Nb3Mn2Ru (space group P4/mmm, #123), W on the Nb site (W_Nb) (next to 8 Mn and 6 Nb), site fraction 1/12; DFT (r2SCAN); substitutional energy: 0.78 eV
ordered RhIn0.2Al0.8 (space group P4/mmm, #123); r2SCAN+D3(BJ)-ATM; density of states within about 0.2 eV of the Fermi energy: 0.264 states/eV per atom
delafossite CuAlO2 (space group R-3m), Se substituting for Al, 1 in 7; optB88-vdW; net spin magnetization integrated over the cell: 0.999 μB; maximum atom-resolved spin moment: 0.405 μB
(110)-oriented BaTiV2O8 surface (space group C2/m, #12), 14.1 Å thick; DFT-PBEsol; calculated bandgap: 1.00 eV
(100)-oriented MgLa2Y surface (space group I-4m2, #119), 7.4 Å thick; r2SCAN+rVV10 (remark: doubtful: it includes the strain energy of another functional's geometry); γ_surf: 0.92 J/m^2
In3Te2, thin film exposing the (11-20) face, thickness of about 9 Å, with substitution of the outermost In by Sc; DFT (r2SCAN); conduction band minimum below the vacuum level: 3.62 eV
Sr3Pt4Zn4 (space group I-42m), neutral Pt interstitial, 33-atom cell; hybrid DFT (HSE06); density of states within about 0.4 eV of the Fermi energy: 0.282 states/eV per atom
Y3Au2Ag3 (space group P-62m, #189); DFT-PBEsol (remark: without LO-TO splitting); highest optical phonon frequency at Γ: 169 cm⁻¹